Calculated properties

r2SCAN predicts that a defect pair of calcium at the gallium position and lithium at the gallium position in monoclinic Ga$_{2}$O$_{3}$ (lowest-energy structure taken separately for each charge) (remark: not checked against measurements) has a lowest of the three principal elastic dipole components, charge -1, Fermi level pinned to the VBM (positive = lattice dilation) of 0.7 eV, a second-largest principal value of the elastic dipole tensor P$_{ij}$ at q = -1 with the Fermi level at the valence band edge (positive sign for expansion) of 16.6 eV and a largest principal value of the elastic dipole tensor in charge state -1 with the Fermi level at the VBM (positive for lattice expansion) of 17.8 eV.

r2SCAN+rVV10 gives tetragonal (P42/nmc) HfO2 with Ga on 9.38% of the cation sites and V on 9.38% of the cation sites (stress-free, one quasi-random Hf26Ga3V3O64 cell) (remark: the tetragonal cell is distorted, and is tetragonal only on average) an effective number of nearest neighbors of O of 2.8 and a mean bond length around O of 2.039 Å.

RPBE//rev-vdW-DF2 predicts that the reaction Rh(cyclo[CH2CH2CHCHCH2CHCHCH])(EtCp)* → Rh(EtCp)* + cyclo[CH2CH2CHCHCH2CHCHCH]* on Rh(100) (remark: a bond is so stretched that an adsorbate may be little more than its pieces; close to its periodic image, so may depend on the cell's size; the barrier may be far too high, as the path may not begin at the reactant's lowest pose; the path may not begin at the reactant's pose; DFT didn't follow the whole path; the saddle is mainly another motion than the bond's breaking) has a transition-state energy relative to the adsorbed reactant of 1.07 eV.

HSE06 gives a defect pair of fluorine at the oxygen position and nitrogen at the oxygen position in cubic Sc$_{2}$O$_{3}$ (Ia$\bar{3}$, no. 206) (lowest-energy structure taken separately for each charge) (remark: not checked against measurements) a ΔE^f (q = 0, hydrostatic, ΔV/V$_{0}$ = -1.5%) of 60 meV, a ΔE^f (q = 0, hydrostatic, ΔV/V$_{0}$ = +1.5%) of -61 meV, a formation energy shift for q = 0 under -2% in-plane biaxial strain on (001), energetically preferred orientation of 76 meV, a formation energy shift for q = 0 under +2% in-plane biaxial strain on (001), energetically preferred orientation of -101 meV, a strain-induced shift in formation energy for the lowest-energy defect orientation, uniaxial stress along [110], -1% strain, q = 0 of 3 meV and a strain-induced shift in formation energy for the lowest-energy defect orientation, uniaxial stress along [110], +1% strain, q = 0 of -32 meV.

B2GP-PLYP-D3(BJ)//ωB97X-D3(BJ) gives the gas-phase dissociative ionization e⁻ + Mg(EtCp)(OH) → Mg(EtCp) + OH⁺ + 2 e⁻ (remark: not checked against measurements) a thermodynamic threshold (T = 0 K) of 17.58 eV.

r2SCAN+rVV10 predicts that the short-circuited TiN(111)/wz-Al$_{0.67}$Sc$_{0.33}$N(0001)/TiN(111) heterostructure with each electrode terminated by its Ti plane (8 cation planes thick, ordered alloy with zigzag chains of the rarer cation, rock-salt TiN strained to fit the film, abrupt single-domain model, polarized from bottom to top, with one added H atom in the layer of cation plane 2 from the bottom, one per 55 Å², neutral cell) (remark: not checked against measurements; the electrode is strained by up to 5.6%) has a nearest Sc neighbor distance of the added H, relaxed geometry of 2.64 Å, a nearest N neighbor distance of the added H, relaxed geometry of 1.03 Å and a nearest Al neighbor distance of the added H, relaxed geometry of 2.06 Å.

optB88-vdW//rev-vdW-DF2 predicts that the reaction Si2H6* → SiH3SiH2* + H* on Si-terminated MnP-type RhSi(011) (axes b < a < c) precovered with 12.6 Si per nm² (1.58 nm² cell) (remark: the same calculation in rev-vdW-DF2 missed its lab check on clean surfaces' barriers; the search may have missed a lower arrangement of the layer; the clean surface was searched harder than the layer; it binds differently on the clean surface) has an E$_{TS}$(covered) − E$_{TS}$(clean), both relative to the gas phase of 0.50 eV.

HISS predicts that copper at the titanium position in rutile TiO$_{2}$ (P4$_{2}$/mnm, no. 136) (total magnetic moment 3 μB for q = 0 and 2 μB for q = -1) (remark: the same atoms are lower as another defect; a real capture probably passes through an excited state; depends on the cell's size; from an extrapolated curve; such barriers missed their lab check, and real ones can be far lower) has a classical electron-capture energy barrier from the crossing of the configuration-coordinate curves, initial charge 0 of 1.68 eV and a ΔE$_{b}$ for e⁻ capture (Marcus), initial charge state 0 of 0.66 eV.

r2SCAN+rVV10 on rescaled rev-vdW-DF2 geometries predicts that an interstitial F atom beneath the IrSi(011) surface with Si termination (axes b < a < c, weakest-bound F of an adlayer of 5.1 atoms/nm² (4 per cell) moved below the surface to its most stable site 2.15 to 4.3 Å deep, other F atoms left on the surface) (remark: the same calculation in rev-vdW-DF2 missed its lab check on pure metals; a whole plane shifted sideways, so it may depend on the slab's size) has a ΔE vs. F(ads) of 4.86 eV.

r2SCAN+rVV10 predicts that the etch step (*N)2SiF2 + Cl(g) → (*N)SiClF2 + *N• (Cl• breaking the Si-N back bond, from the Si side; once the site has reacted with 1 HF; the site also has a dative bond to *NH2) on (0001) face of beta-Si$_{3}$N$_{4}$ bearing 6.0 fluorine atoms and 6.0 NH per square nanometer (1.50 nm² surface cell) (remark: other bonds change too) has a length of the Si–Cl bond formed in the reaction, in the product geometry of 2.01 Å.

r2SCAN predicts that an O atom (bonded to 4 In; 3.45 Å from the defect) at an O vacancy with one H 4.1 Å away (charge -1; as H on metal; the missing O was bonded to 2 In and 2 Zn; the metals nearest to the vacant site are Zn at 1.6 Å, In at 1.8 Å, In at 2.5 Å, In at 3.1 Å and Zn at 3.3 Å) in amorphous In-Zn oxide (In:Zn = 1:1) (remark: such values missed their lab check; a learned potential made the glass; metals trap two of the electrons, and in HSE06 such forms are almost never as stable as charge +1) has a ¹⁷O quadrupolar coupling constant C_Q of -3.00 MHz and an asymmetry η$_{Q}$ of the quadrupole coupling tensor of 0.69.

ωB97M-V//ωB97X-D3(BJ) predicts that the gas-phase dissociative electron attachment e⁻ + TiCl3(dmae) → TiCl2(dmae)⁻ + Cl (dmae: 2-dimethylaminoethoxo) (remark: not checked against measurements; far from the other functionals) has a thermodynamic threshold (T = 0 K) of 2.43 eV.